Calculated properties

r²SCAN predicts that Pb3Ge5 (Amm2) (+2.25% biaxial strain in the (010) plane) has a lowest optical phonon at the zone centre (negative if imaginary) of 26.63 cm⁻¹.